First-principles data

Mg$_3$Ga$_2$P$_4$ (space group I$\bar{4}$2m)
functional: r²SCAN
crystallographic density D$_x$: 2.93 g/cm3
formation energy with respect to competing phases: 211 meV/atom
cohesive energy of the solid: 3.19 eV atom⁻¹

Hf$_4$Ta$_8$BiSb$_2$As (space group Pmm2)
functional: GGA-PBEsol
crystallographic density D$_x$: 14.48 g/cm3
formation energy with respect to competing phases: 49 meV/atom
total DOS at the Fermi energy: 0.45 per eV per atom